Calculated properties

Task: estimate the GFN1-xTB (tight binding) result for ordered Sn0.125Si0.375Ge0.5 [P3m1, No. 156].
Answer: V/N 24.2 Å³/atom

Q: What does DFT (PBEsol) give for Nb1 P1 Se1 [Immm, No. 71]?
A: The density of states within about 0.2 eV of the Fermi energy is 0.471 states/eV per atom.